DFT results

| compound | space group | case | method | result | lab value |
|---|---|---|---|---|---|
| Zn2GeSe4 | I-42m, tetragonal | - | r2SCAN meta-GGA | density 5.02 g/cm³; energy above competing phases 10 meV/atom; cohesive energy 3.03 eV/atom | - |
| Hf2AgN | P6_3/mmc, hexagonal | - | HSE06 hybrid DFT | density 12.25 g/cm³; energy above competing phases 102 meV/atom | - |
| TcGaSi | I4/mmm, tetragonal | - | r2SCAN meta-GGA | density 7.25 g/cm³; energy above competing phases 103 meV/atom; cohesive energy 4.99 eV/atom; states at Fermi level 0.35 per eV per atom | - |
| MgCdSe2 | Pna2_1, orthorhombic | - | r2SCAN meta-GGA | density 4.44 g/cm³; energy above competing phases 2 meV/atom; cohesive energy 3.08 eV/atom | - |
| InSnCl3 | R-3, rhombohedral | - | vdW-DF-cx | density 3.74 g/cm³; energy above competing phases 37 meV/atom | - |
| VCu2 | P4/nmm, tetragonal | - | r2SCAN meta-GGA | density 8.18 g/cm³; energy above competing phases 10 meV/atom; cohesive energy 4.14 eV/atom; states at Fermi level 0.42 per eV per atom | - |
| Zr6PtPb2 | P-62m, hexagonal | - | r2SCAN+rVV10 | density 9.52 g/cm³; energy above competing phases -11 meV/atom; cohesive energy 5.88 eV/atom; states at Fermi level 0.79 per eV per atom | - |
| BeIn2Se4 | I-4, tetragonal | - | r2SCAN+rVV10 | density 5.24 g/cm³; energy above competing phases 1 meV/atom; cohesive energy 3.59 eV/atom | - |
| HgCd4Te5 | I-4, tetragonal | - | r2SCAN meta-GGA | density 6.07 g/cm³; energy above competing phases 3 meV/atom; cohesive energy 2.10 eV/atom | - |
| Hf5Rh3 | P4/mmm, tetragonal | - | r2SCAN meta-GGA | density 13.63 g/cm³; energy above competing phases 5 meV/atom; cohesive energy 6.73 eV/atom; states at Fermi level 0.66 per eV per atom | - |
| LiGaO2 | Pna21 | - | r2SCAN meta-GGA | density 4.21 g/cm³; cohesive energy 4.74 eV/atom | density = 4.19 g/cm³ (orthorhombic, class 2mm) |
| Hg2CdS3 | Cmc2_1, orthorhombic | - | r2SCAN+rVV10 | density 6.64 g/cm³; energy above competing phases 32 meV/atom; cohesive energy 2.40 eV/atom | - |
| FeZn | P4/nmm | - | r2SCAN meta-GGA | density 7.87 g/cm³; energy above competing phases 49 meV/atom; cohesive energy 3.04 eV/atom; states at Fermi level 0.46 per eV per atom | - |
| Y12Sn5S28 | P1, triclinic | - | r2SCAN+rVV10 | density 4.25 g/cm³; energy above competing phases 35 meV/atom; cohesive energy 5.21 eV/atom | - |
| FeIr7 | Fm-3m, cubic | - | r2SCAN meta-GGA | density 20.73 g/cm³; energy above competing phases -18 meV/atom; cohesive energy 6.89 eV/atom; states at Fermi level 0.73 per eV per atom | - |
| Rb16Hg7ZnF32 | Pmmm | - | r2SCAN0 | density 5.17 g/cm³; energy above competing phases 7 meV/atom | - |
| RhAuBe2 | Fm-3m, cubic | - | r2SCAN meta-GGA | density 11.56 g/cm³; energy above competing phases 45 meV/atom; cohesive energy 4.54 eV/atom; states at Fermi level 0.34 per eV per atom | - |
| BaCaNi | P2_1/m, monoclinic | - | r2SCAN+rVV10 | density 3.79 g/cm³; energy above competing phases 67 meV/atom; cohesive energy 3.11 eV/atom; states at Fermi level 0.57 per eV per atom | - |
| rock-salt NbC | Fm-3m | - | r2SCAN meta-GGA | density 7.74 g/cm³; energy above competing phases 8 meV/atom; cohesive energy 7.65 eV/atom; states at Fermi level 0.35 per eV per atom | density = 7780 kg/m³ (298 K), cohesive energy = 8.25 eV per atom (NaCl type) |
| BaCa2Zn | P4mm, tetragonal | - | r2SCAN meta-GGA | density 3.09 g/cm³; energy above competing phases 27 meV/atom; cohesive energy 2.02 eV/atom; states at Fermi level 0.76 per eV per atom | - |
| Sr3SnO4 | Pmn2_1, orthorhombic | - | r2SCAN meta-GGA | density 5.38 g/cm³; energy above competing phases 79 meV/atom; cohesive energy 5.07 eV/atom | - |
| Y4GaGe3 | Pmm2, orthorhombic | - | r2SCAN meta-GGA | density 5.81 g/cm³; energy above competing phases 10 meV/atom; cohesive energy 4.81 eV/atom; states at Fermi level 0.52 per eV per atom | - |
| BiMg2FeO6 | R3, rhombohedral | - | r2SCAN+rVV10 | density 6.17 g/cm³; energy above competing phases 30 meV/atom; cohesive energy 4.80 eV/atom | - |
| Sc2NbNi9 | P63/mmc | - | r2SCAN meta-GGA | density 8.05 g/cm³; energy above competing phases -1 meV/atom; cohesive energy 5.06 eV/atom; states at Fermi level 0.51 per eV per atom | - |
| Sc3Sn | P6_3/mmc, hexagonal | - | r2SCAN meta-GGA | density 4.62 g/cm³; energy above competing phases -8 meV/atom; cohesive energy 4.35 eV/atom; states at Fermi level 0.49 per eV per atom | - |
| Zn4CrSn3P16O48 | P1, triclinic | - | r2SCAN meta-GGA | density 3.40 g/cm³; energy above competing phases 69 meV/atom; cohesive energy 5.05 eV/atom | - |
| LiAl31 | Pm-3m | - | r2SCAN meta-GGA | density 2.73 g/cm³; energy above competing phases 5 meV/atom; states at Fermi level 0.41 per eV per atom | - |
| Ga3AlP4 | I-42m, tetragonal | - | r2SCAN+rVV10 | density 3.70 g/cm³; energy above competing phases 3 meV/atom; cohesive energy 3.94 eV/atom | - |
| Ni2MnGa | P4/mmm, tetragonal | - | r2SCAN meta-GGA | density 8.34 g/cm³; energy above competing phases 26 meV/atom; cohesive energy 4.21 eV/atom; states at Fermi level 0.31 per eV per atom | Ni2MnGa (L21, Fm-3m): density = 8.13 g/cm³ (powder, X-ray density from cell 5.825 A, X-ray diffraction) |
| PbPt2O4 | P-1, triclinic | - | r2SCAN meta-GGA | density 11.77 g/cm³; energy above competing phases -48 meV/atom; cohesive energy 4.51 eV/atom; states at Fermi level 0.35 per eV per atom | - |
| NbPtMoS7 | C2/m | no spin | r2SCAN+D4 | density 5.13 g/cm³; states at Fermi level 0.203 per eV per atom | - |
| La2Ru | Pnma, orthorhombic | - | r2SCAN meta-GGA | density 7.51 g/cm³; energy above competing phases -31 meV/atom; cohesive energy 5.04 eV/atom; states at Fermi level 0.61 per eV per atom | - |